| compound | case | theory | remark | result |
|---|---|---|---|---|
| hydroxylated monoclinic ZrO2(-111), with 4.5 bridging OH per nm² | reaction O-HfCl3* + H2O → O-HfCl2(OH)* + HCl (co-reactant's ligand exchange; following O-H* + HfCl4 → O-HfCl3* + HCl; the grafted Hf is bonded to two O and one OH of the surface), 1.33 nm² cell | RPBE//r2SCAN+rVV10 | r2SCAN+rVV10 missed its lab check on barriers; a higher saddle may lie on the way; a lower path may exist; the barrier may be largely the molecule's release from another site; the products lie above the transition state; the saddle covers only part of the step | activation barrier (from the adsorbed state) 0.93 eV; transition-state energy (relative to the separated reactants) 0.22 eV; overall barrier (largest rise from any state to a later one, desorption included) 1.13 eV |
| bare (110) face of molybdenum | reaction MoCl5 → MoCl4* + Cl* at a full inhibitor layer of butylphosphonic acid (bound by BuPO3H2 → PC4H10O3* + ½ H2; 5.9 per nm²), less one molecule per cell,, 1.54 nm² cell | r2SCAN+rVV10 | not checked against measurements; an unconfirmed saddle; the adsorbed precursor is ionized, so this holds only at about one per cell; the inhibitors move aside, over an unknown barrier; the reference layer relaxed to a lower form | activation barrier (from the adsorbed state) 1.37 eV |
| hydroxylated hexagonal La2O3(0001) (10.0 OH nm⁻²) | reaction OH* + MeSO3H → O3SMe* + H2O (surface group's replacement), 1.20 nm² cell | r2SCAN+rVV10 | not checked against measurements; no saddle was found; the product isn't quite the equation's | activation barrier (from the start of the path) 0.00 eV; overall barrier (largest rise from any state to a later one, desorption included) 0.22 eV |
| bare (100) face of TiN | reaction Ru(chd)(CO)3 → C9H7O3Ru* + H* (by C-H scission, on the surface's metal atoms; Ru(chd)(CO)3 = tricarbonyl(1,3-cyclohexadiene)ruthenium) at a full inhibitor layer of acetic acid (bound by AcOH → C2H3O2* + ½ H2; 5.6 per nm²), 1.78 nm² cell | optB88-vdW//r2SCAN+rVV10 | not checked against measurements; from a constrained structure, not a true saddle; its electronic state is in doubt | activation barrier (from the adsorbed state) 3.98 eV |